Calculated properties

crystal; symmetry; system; functional; remark; result
NiCuAl2; P4/mmm; (110) surface, 8.2 Å film; DFT-r2SCAN; -; "mean distance to the nearest neighbour 2.461 Å; distance between the film's outermost nuclei 6.305 Å; shortest distance between two atoms 2.383 Å"
BiSb3S6; No. 11; -; DFT-PBEsol; -; "lattice constant a 11.30 Å; lattice constant b 3.867 Å; lattice constant c 11.40 Å; density 5.243 g/cm³; mean distance to the nearest neighbour 2.581 Å; β of the conventional cell 102.8 °"
Zr2Zn3; No. 127; neutral zinc vacancy (9-fold site), 30-site supercell; DFT-HSE06; -; density of states within about 0.4 eV of the Fermi level 0.387 states/eV per atom
Sr3RuO6; R-3; -; PBEsol+DMFT; -; "largest lasting moment of a d shell in the paramagnet 2.051 μB; largest instantaneous moment of a d shell 2.444 μB"
SmRhO3; No. 62; -; DFT-HSE06; -; calculated band gap 2.40 eV
Rh5Ni; -; (110) film, about 8 Å thick ({100} on the underlying cubic axes), with Pt for the outermost Ni; HISS; -; density of states within about 0.2 eV of the Fermi level 1.188 states/eV per atom
TaMoReSe6; -; two-dimensional crystal; DFT-HSE06; -; ionization energy 5.50 eV
BaAl2S4; -; (100) film, about 8 Å thick (on the ordered crystal's own axes), with Se for the outermost S; DFT-HSE06; -; calculated band gap 4.22 eV
SrCaNi3; No. 156; -; WC; doubtful: it includes the strain energy of another functional's geometry; formation energy -0.08 eV/atom
MoPt3; No. 139; -; PET-MAD-S 1.6 (machine-learned potential); -; formation energy -0.27 eV/atom
Ta3W2Mo; Cmmm; neutral W vacancy (site 3 of 3), 36-atom cell, from the pure elements; DFT-r2SCAN; -; formation energy 3.32 eV
Ba2TiO4; No. 14; antimony-on-titanium substitution, 1 of 4 replaced; BEEF-vdW; -; "calculated widest gap near the Fermi level 1.652 eV; calculated gap between filled and empty levels 0.556 eV"
CuAu2Te4; No. 12; neutral interstitial boron atom, 28-site supercell; BEEF-vdW; -; density of states within about 0.4 eV of the Fermi level 0.469 states/eV per atom
PbSnS3; No. 62; (010) surface plane, 3.9 Å thick layer; optPBE-vdW; doubtful: it includes the strain energy of another functional's geometry; surface energy 0.25 J/m2
Cs2NbClI5; No. 107; neutral chlorine vacancy, 36-site supercell; DFT-r2SCAN; -; density of states within about 0.4 eV of the Fermi level 0.823 states/eV per atom
YbRu2Ge2; No. 139; (100) surface plane, 6.3 Å thick layer; DFT-r2SCAN; doubtful: the average over energy may be far from the value at the Fermi level itself, and can even change the other way; density of states within about 0.2 eV of the Fermi level 1.974 states/eV per atom